MACE-MPA-0 (machine-learned potential) gives the Mo-Rh-Cu compound Mo6RhCu (#200) a ΔHf of 0.0 eV/atom.
HSE06 predicts that Al2TaNbSe8 (aluminum tantalum niobium selenide) (#71) has a ΔHf of -0.7 eV/atom.
SevenNet-0 (machine-learned potential) predicts that Sc2HfSe4 (Cmmm) has a ΔHf of -1.6 eV/atom.
r2SCAN predicts that In3AlP2N2 (Cmm2) has a ΔHf of -0.3 eV/atom.
SevenNet-0 (machine-learned potential) gives Nb2Mo2V3CrC4 (#107) a ΔHf of -0.2 eV/atom.
r²SCAN+D3(BJ) gives KLiMgSe2 (potassium lithium magnesium selenide) (#119) (remark: doubtful: it includes the strain energy of another functional's geometry) a ΔHf of -1.5 eV/atom.
MACE-MPA-0 (machine-learned potential) gives the Ti-Nb compound Ti2Nb5 (#166) a ΔHf of 0.0 eV/atom.
vdW-DF3-opt2 predicts that Ge3S4Te2 (#156) has a ΔHf of -0.2 eV/atom.
HSE06 gives the Ba-Ag-In compound BaAg3In (#107) a ΔHf of -0.2 eV/atom.
LDA gives SrAuO2 (C2/m) a ΔHf of -1.8 eV/atom.
LDA gives the Nb-Ir-Al compound NbIr5Al4 (#123) (remark: doubtful: it includes the strain energy of another functional's geometry) a ΔHf of -0.9 eV/atom.
PET-OMAD-S (machine-learned potential) predicts that Ca4LaYSe6 (calcium lanthanum yttrium selenide) (#12) has a ΔHf of -2.0 eV/atom.